Calculated properties

- Mo3CrGa2C2 [P3m1]: r2SCAN meta-GGA first-neighbor distance r(Cr–C) 2.01 Å, first-neighbor distance r(Mo–C) 2.11 Å, first-neighbor distance r(Cr–Ga) 2.73 Å, first-neighbor distance r(Mo–Ga) 2.73 Å
- Pd5InAl4 [P4/mmm]: r2SCAN meta-GGA first-neighbor distance r(Pd–Al) 2.60 Å, first-neighbor distance r(Pd–In) 2.89 Å
- tetragonal Cu8Ge [I4/mmm]: r2SCAN meta-GGA NN Cu–Cu separation 2.51 Å, first-neighbor distance r(Cu–Ge) 2.55 Å
- orthorhombic Y3RuGa [Fmmm]: r2SCAN meta-GGA NN Ga–Ga separation 2.46 Å, first-neighbor distance r(Y–Ru) 2.85 Å
- LaMgGa [P-62m]: r2SCAN meta-GGA first-neighbor distance r(Mg–Ga) 2.94 Å, first-neighbor distance r(La–Ga) 3.21 Å
- Rb2Y2HfS6 [C2/m]: r²SCAN+rVV10 first-neighbor distance r(Hf–S) 2.57 Å, first-neighbor distance r(Y–S) 2.73 Å, first-neighbor distance r(Rb–S) 3.28 Å
- monoclinic WO2F2 [Cc]: r²SCAN+rVV10 first-neighbor distance r(W–O) 1.75 Å, first-neighbor distance r(W–F) 1.86 Å
- Cs3LaNp2Te6 [C2/m]: r²SCAN+rVV10 first-neighbor distance r(Np–Te) 3.19 Å, first-neighbor distance r(La–Te) 3.24 Å, first-neighbor distance r(Cs–Te) 3.78 Å
- cubic Gd2Mn2O7 [Fd-3m]: r²SCAN+U first-neighbor distance r(Mn–O) 1.93 Å, first-neighbor distance r(Gd–O) 2.17 Å
- triclinic Ti3Ta4W2 [P-1]: r2SCAN meta-GGA first-neighbor distance r(Ti–W) 2.70 Å, NN Ti–Ti separation 2.72 Å, first-neighbor distance r(Ta–W) 2.73 Å
- rhombohedral K3Zn2F8 [R-3m]: r2SCAN meta-GGA first-neighbor distance r(Zn–F) 1.85 Å, first-neighbor distance r(K–F) 2.54 Å
- monoclinic Ce2HfZrN4 [P2/m]: r2SCAN meta-GGA first-neighbor distance r(Hf–N) 2.25 Å, first-neighbor distance r(Zr–N) 2.28 Å, first-neighbor distance r(Ce–N) 2.51 Å